DFT results

| Crystal | Space group | System | Functional | Remark | Result |
|---|---|---|---|---|---|
| Mg₂Pt₃Ta(1 1 0) | P4/mmm | film 8.1 angstroms in thickness | DFT-PBEsol | - | surface energy 1.99 J/m^2 |
| CoSc₃Zn₂(1 1 0) | P4/mmm | film 6.8 angstroms in thickness | HISS | doubtful: it includes the strain energy of another functional's geometry | surface energy 1.62 J/m^2 |
| Ba₂Mg₄SbSn₃ | P4̄m2 | Si replacing Sb (SiSb), 1/4 substitution | rev-vdW-DF2 | doubtful: it includes the strain energy of another functional's geometry | ΔE_sub 0.99 eV |
| Au₂BiSr₂ | P4/mbm | Pt replacing Au (PtAu), 1/12 substitution | HISS | - | DOS within ~0.4 eV of EF 0.417 states/eV per atom |
| Ca6HfSe8 | Fm-3m | - | DFT-r2SCAN | - | V/N 27.3 Å³/atom |
| Sc4Ir2Au | R-3m | - | r2SCAN-L | - | DOS within ~0.4 eV of EF 0.566 states/eV per atom |
| BaO₃Sn₂ | Cmcm | - | DFT-r2SCAN | - | harmonic average of the effective mass of holes over crystal directions 0.349 m₀ |
| Br₂Cl₄Rb₂Ti(1 0 0) | I4/mmm | film 10.7 angstroms in thickness | HISS | doubtful: it includes the strain energy of another functional's geometry | surface energy 0.08 J/m^2 |
| Cd₂Se₃TeZn₂ | Pm | neutral interstitial Te (Teᵢ), 32 atoms/cell | DFT-HSE06 | - | calculated largest gap near EF 1.525 eV; calculated energy gap between occupied and unoccupied states 1.525 eV |
| ordered Ta₀.₁Nb₀.₉(1 0 1) | P4/mmm | film 9.6 angstroms in thickness | AM05 | - | WF 3.13 eV |
| HfKO₃(1 1 0) | C2/c | film 7.7 angstroms in thickness | DFT-PBEsol | - | EA 1.19 eV |
| ordered PtSe₁.₅Te₀.₅ | P2/m | neutral missing Se atom (VSe) (site 3 of 3), 24 atoms/cell | HSE12 | - | DOS within ~0.4 eV of EF 0.216 states/eV per atom |
| In8P4As3Sb | Cm | Sn substituting for In (site 7 of 8), 1 in 16 | PET-OMat-S+D3(BJ) (machine-learned potential) | - | ΔE_sub 0.44 eV |
| MgSeTe₂Zn₂ | P3m1 | neutral interstitial Zn (Znᵢ), 24 atoms/cell | DFT-HSE06 | - | calculated largest gap near EF 0.621 eV; calculated energy gap between occupied and unoccupied states 0.621 eV |
| B₃GaN₃P(112̄0) | P3m1 | film 4.3 angstroms in thickness | optPBE-vdW | doubtful: it includes the strain energy of another functional's geometry | surface energy 0.74 J/m^2 |
| Pd3ZnIn2 | P4/mmm | (101) surface, 12.0 Å film | DFT-HSE06 | doubtful: it includes the strain energy of another functional's geometry | surface energy 1.31 J/m^2 |